DFT results

Within HSE06 hybrid DFT, a substitutional manganese impurity (MnSi) in diamond cubic Si [Fd3̄m] (in its lowest form at each charge) is found to have a relaxation volume (charge state -2, electron reservoir at the VBM) of 7.0 Å³, a relaxation volume in charge state -2 with the Fermi level at the conduction band minimum of 12.7 Å³, a change in formation energy per unit tensile biaxial strain in the (001) plane for charge state -2 with the Fermi level at the valence band maximum of -54 meV/% and a strain sensitivity of the charged-state formation energy at the VBM, q = -2, uniaxial tensile stress along [110], signed per unit tensile strain of -25 meV/%.